{"compound": "dissociation of adsorbed CH₃CH₂CH₃ into adsorbed CH₃CHCH₃ and adsorbed H on the Si-terminated (021) surface of C49-TiSi₂ (indexed with a < c < b)", "method": "r²SCAN+rVV10//rev-vdW-DF2", "remark": "not checked against measurements", "energy change of the surface reaction, each species adsorbed on its own [eV]": -0.53}
{"compound": "*CH₂CO → *CHCO + *H over W(110)", "method": "rev-vdW-DF2", "remark": "not checked against measurements", "energy change of the surface reaction, each species adsorbed on its own [eV]": -0.71}
{"compound": "Mo(OH)Cl₄* → MoCl₄* + OH* on the Si-terminated (101̄1) surface of hexagonal MoSi₂", "method": "r²SCAN+rVV10//rev-vdW-DF2", "remark": "this method puts whole depositions too far uphill; the surface itself rearranges", "energy change of the surface reaction, each species adsorbed on its own [eV]": 0.02}
{"compound": "*CH₃C → *CH₂C + *H over Co(0001)", "method": "RPBE//rev-vdW-DF2", "remark": "not checked against measurements", "energy change of the surface reaction, each species adsorbed on its own [eV]": 0.34}
{"compound": "the reaction CH2CNC* → CH2C* + CN* on Co/Si-terminated CoSi(100)", "method": "rev-vdW-DF2", "remark": "not checked against measurements", "energy change of the surface reaction, each species adsorbed on its own [eV]": 0.43}
{"compound": "Ir(cyclo[CCHCHCHCH])* → Ir* + cyclo[CCHCHCHCH]* on Al/Ir-terminated IrAl(110)", "method": "r²SCAN+rVV10//rev-vdW-DF2", "remark": "this method puts whole depositions too far uphill", "energy change of the surface reaction, each species adsorbed on its own [eV]": 1.41}
{"compound": "W–Br bond scission of WBr* to W* + Br* over the Si termination of tetragonal WSi₂(112)", "method": "optB88-vdW//rev-vdW-DF2", "remark": "this method puts whole depositions too far uphill", "energy change of the surface reaction, each species adsorbed on its own [eV]": 0.98}
{"compound": "elementary step cyclo[CH(SiI₂)CHCHCHCH]* → c-C5H5* + SiI₂* on the nickel-terminated δ-Ni₂Si(100) surface (cell with b < a < c)", "method": "r²SCAN+rVV10//rev-vdW-DF2", "remark": "not checked against measurements; a bond is so stretched that an adsorbate may be little more than its pieces", "energy change of the surface reaction, each species adsorbed on its own [eV]": 0.26}
{"compound": "the reaction cyclo[CCHCHCHCH]* → CHCHCHCHC* on Ru(10-15)", "method": "RPBE//rev-vdW-DF2", "remark": "not checked against measurements", "energy change of the surface reaction, each species adsorbed on its own [eV]": -0.06}
{"compound": "NH₃* dissociation to NH₂* and H* on the Mo/N termination of β-Mo₂N(001)", "method": "RPBE//rev-vdW-DF2", "remark": "not checked against measurements; the program warned about an electronic state", "energy change of the surface reaction, each species adsorbed on its own [eV]": -0.05}
{"compound": "formation of cyclo[CCCCCH(O)CH]* and H* from cyclo[CCCCHCH(O)CH]* on the Mo(110) facet", "method": "rev-vdW-DF2", "remark": "not checked against measurements", "energy change of the surface reaction, each species adsorbed on its own [eV]": -0.18}
{"compound": "pristine (100) surface of TiN", "system": "reaction IMe → C5H7N2* + H* (by C-H scission, on the surface's metal atoms; IMe = 1,3-dimethylimidazol-2-ylidene), surface cell area 1.16 nm²", "method": "optB88-vdW//r²SCAN+rVV10", "remark": "not checked against measurements", "E(adsorbed products) − E(separated reactants) [eV]": -1.26}